DFT results

The reaction [C4H9S]* + TaCl5 → Cl* + [C4H9S]TaCl4* at a full inhibitor layer of butanethiol (bound by BuSH → C4H9S* + ½ H2; 5.9 per nm²), less one molecule per cell, on bare molybdenum(110) (1.54 nm² slab cell, gas phase at 10 Pa) was studied in transition-state theory on rev-vdW-DF2//r²SCAN+rVV10 (remark: not checked against measurements; from a constrained structure, not a true saddle; the top may be a constrained point on the way into the layer; with estimated vibrations), where its log10 of the reaction probability per surface collision at 400 °C equals -11.1.
Within transition-state theory on optB88-vdW//r²SCAN+rVV10, the reaction O-H* + RuCp2 → O-Ru(C5H5)* + CpH (RuCp2 = bis(cyclopentadienyl)ruthenium) on OH-terminated amorphous SiO2 (4.1 OH nm⁻²) (1.45 nm² slab cell, gas phase at 10 Pa) (remark: r2SCAN+rVV10 missed its lab check on sticking probabilities; one patch of a glass that a learned potential made; the reference surface relaxed to a lower form; the slab has a lower form) is found to have a log10 of the reaction probability per surface collision at 250 °C of -11.6.
the gas-phase reaction Al(CH3CH(CH3)O)(CH3)2 + SiH(OSiH3)3 → Al(Si(OSiH3)3)(CH3CH(CH3)O)(CH3) + CH4 (second reactant: a molecular model of a hydride; surface modeled: silica) was studied in transition-state theory with Eckart tunneling on ωB97M-V//ωB97X-D3(BJ) (remark: not checked against measurements; another of the model's groups binds in the highest saddle, which may lie too low), where its log₁₀ reaction probability per collision (100 °C, high-pressure limit) equals -26.9, its log₁₀ reaction probability per collision (200 °C, high-pressure limit) equals -22.8, its log₁₀ reaction probability per collision (300 °C, high-pressure limit) equals -20.1 and its log₁₀ reaction probability per collision (400 °C, high-pressure limit) equals -18.2.
Within transition-state theory on optB88-vdW//r²SCAN+rVV10, the reaction [C5H7O2]* + Ru(C6H6)(chd) → [C5H7O2]Ru(C6H6)* + chd (Ru(C6H6)(chd) = (benzene)(1,3-cyclohexadiene)ruthenium) at a full inhibitor layer of acetylacetone (enol) (bound by Hacac → C5H7O2* + ½ H2; 3.4 per nm²) on bare TiN(100) (1.78 nm² cell, gas at 10 Pa) (remark: not checked against measurements; from a constrained structure, not a true saddle; with estimated vibrations) is found to have a log10 of the reaction probability per surface collision at 250 °C of -50.3.
the gas-phase reaction Ru(C2H5)Cp(CO)2 + Si(OH)(OSiH3)3 → RuCp(OH)(CO)2 + Si(OSiH3)3(CH2CH3) (second reactant: a molecular model of a lone silanol; surface modeled: silica) was studied in transition-state theory with Eckart tunneling on ωB97M-V//ωB97X-D3(BJ) (remark: not checked against measurements), where its log₁₀ reaction probability per collision (100 °C, high-pressure limit) equals -39.7, its log₁₀ reaction probability per collision (200 °C, high-pressure limit) equals -33.1, its log₁₀ reaction probability per collision (300 °C, high-pressure limit) equals -28.8 and its log₁₀ reaction probability per collision (400 °C, high-pressure limit) equals -25.8.
The reaction Mo(PhEt)2 → C16H19Mo* + H* (by C-H scission; Mo(PhEt)2 = bis(ethylbenzene)molybdenum) at a full inhibitor layer of bis(dimethylamino)dimethylsilane (bound by SiMe2(NMe2)2 → SiC4H12N* + C2H6N*; 1.3 per nm²) on bare tungsten(110) (1.48 nm² slab cell, gas phase at 10 Pa) was studied in transition-state theory on optB88-vdW//r²SCAN+rVV10 (remark: not checked against measurements; a structure isn't fully relaxed; the inhibitors move aside, over an unknown barrier; with estimated vibrations), where its log10 of the reaction probability per surface collision at 250 °C equals -9.0.
Within transition-state theory with Eckart tunneling on ωB97M-V//ωB97X-D3(BJ), the gas-phase ligand exchange Ti(N(CH3)2)3Cp + AlH3 → TiH(N(CH3)2)2Cp + AlH2(N(CH3)2) (remark: not checked against measurements; in ωB97M-V at 300 °C it's limited by collisions, so only an upper bound; part of the path wasn't followed, so the barrier may be higher; overstated, as the saddle lies below the reactants) is found to have a log₁₀ reaction probability per collision (100 °C, high-pressure limit) of 0.0, a log₁₀ reaction probability per collision (200 °C, high-pressure limit) of 0.0, a log₁₀ reaction probability per collision (300 °C, high-pressure limit) of 0.0 and a log₁₀ reaction probability per collision (400 °C, high-pressure limit) of 0.0.
Within transition-state theory on optB88-vdW//r²SCAN+rVV10, the reaction SiH2(NEt2)2 → SiH(NEt2)2* + H* (SiH2(NEt2)2 = bis(diethylamino)silane) on bare Ru(0001) (1.57 nm² cell, gas at 10 Pa) (remark: r2SCAN+rVV10 missed its lab check on sticking probabilities; an upper limit; no saddle was found) is found to have a log10 of the reaction probability per surface collision at 250 °C of 0.0.